First-principles data

We ran r2SCAN on a Mn interstitial defect (Mnᵢ) in Zr (P6₃/mmc) and found that its local magnetic moment on Mn is 0 μ_B, its relaxation volume is 12.8 Å^3 and its d_min(Mn-Zr) is 2.46 Å. We ran RPBE on r2SCAN geometries on Mn diffusion by exchange with a vacancy in Mo₂C (Pbcn) (replacing molybdenum, paired with a molybdenum vacancy, with a < c < b) and found that its magnetic moment of Mn in the lowest-energy state is 2.57 μ_B. When the substitutional Mn-Mn pair on Rh sites in Rh (Fm3̄m) (supercell size 108 sites, actual separation 2.71 Å, lattice-site separation 2.69 Å, 4 shared neighboring host atoms, ↑↓ spin configuration) is calculated with r2SCAN (remark: this functional magnetizes the host in some of these cells, perhaps spuriously), the local magnetic moment on Mn is 3.72 μ_B.